1. MgZnO2 in P3m1, P3m1 order with 50% unlike pairs: rigid-ion Morse (force field) energy relative to the P3m1 order with 17% unlike pairs -0.323 meV/atom